Calculated properties

At the r²SCAN level, the (0001) surface plane of CuLi$_{2}$Sb (space group No. 194) shows a work function Φ of 2.07 eV.

According to r²SCAN+rVV10, NiPSe (space group No. 60) has a ΔE$_{f}$ of -0.35 eV/atom.